Computed values

Ba3HfTiO7 in I4mm was studied in GGA-PBEsol, where its m_e* equals 0.67 m0.
Ge5SiN8 in I-4 (-1.2% biaxial strain in the (001) plane) was studied in GGA-PBEsol, where its m_e* equals 0.26 m0.
6H-CSi was studied in GGA-PBE (remark: doubtful: the k-points may have missed a band edge, or a crossing of bands), where its m_e* equals 0.50 m0. Experiment gives CSi (P63mc) an electron mass of 0.69 m_e (6H).
InB2P3 in R3 was studied in GGA-PBE, where its m_e* equals 0.38 m0.
Within GGA-PBE, ordered AlSe0.75S0.25 in P3m1, No. 156 is found to have a m_e* of 0.48 m0.
Within GGA-PBEsol, BaPbSn2O6 (barium lead tin oxide) in Cm, No. 8 (remark: doubtful: it relaxed to a cell whose proportions differ from the given one's by over 8%) is found to have a m_e* of 0.24 m0.
CaAl2ZrO6 (calcium aluminum zirconium oxide) in R32, No. 155 (with the lattice vectors of CaAl2TiO6) was studied in r²SCAN (remark: doubtful), where its m_e* equals 1.30 m0.
A two-dimensional (2D) nanosheet of Br4CuSb was studied in DFT-LDA, where its m_e* equals 0.33 m0.